1. otherwise H-terminated Si(110), band of the bend of SiH bonded to Ge and two Si (mixed with the bend of SiH bonded to three Si; 2 modes per cell) at the reacting site after the step SiH2Cl2(g) → SiHCl2* + H* (at two bonded surface atoms (bare Ge and bare Ge)), 1.3 nm² cell: PBEsol (remark: not checked against measurements; the product may have lower forms; rough, from few k-points) IR intensity per cell summed over both in-plane directions 540 km/mol
2. a-SiO2 (4.1 OH/nm²), band of the rock of CH3 bonded to C (mixed with the C-C stretch of CH3 bonded to C; the higher in wavenumber of 2 such; 2 modes per cell) at the reacting site after the step O-H* + O-Hf(NEtMe)3* → (O)2Hf(NEtMe)2* + HNEtMe (earlier: Hf(NEtMe)4 binds at O-H and loses NEtMe as HNEtMe), 1.5 nm² cell: r2SCAN+rVV10 (remark: not checked against measurements; one small patch, and a learned potential made the glass; the product may have lower forms) absolute IR intensity A per cell (E-field perpendicular to the surface) 4.7 km/mol